DFT-PBEsol predicts that a neutral Zr-on-Se antisite (Zr<sub>Se</sub>) (4-fold site) in ScZr<sub>4</sub>Se<sub>8</sub> in R-3m (26 atoms per supercell) has an electronic density of states near the Fermi level (within about 0.4 eV) of 0.489 states/eV per atom.
r2SCAN+D3(BJ)-ATM predicts that a (001)-oriented TiV<sub>2</sub>Si<sub>6</sub> surface in C222 (6.4 Å thick) has a net spin moment of 0.35 μ_B/atom.